Zn5S3SeTe in Imm2
functional: AM05
remark: doubtful: it includes the strain energy of another functional's geometry
E_form: -0.63 eV/atom

TiWC in P3m1, +2% biaxial strain in the (10-10) plane, other dimensions held
functional: r2SCAN
density of electronic states g(E) within roughly 0.2 eV on either side of the Fermi level: 0.236 states/eV per atom
⟨vF⟩: 2.307 10⁵ m/s
E_strained − E_unstrained: 17.68 meV per atom
⟨σ∥⟩ (tension positive): 10.97 GPa